Simulation summary

When Pd substituting for S in SO3 [P21/c] (1 in 8) is calculated with r2SCAN+rVV10 (remark: doubtful: two programs disagree under rev-vdW-DF2), the average distance from the impurity site to the 2 nearest atoms is 1.805 Å.
We ran PBEsol on LiY3 [P6_3/mmc, No. 194] and found that its enthalpy of formation is 0.19 eV atom⁻¹.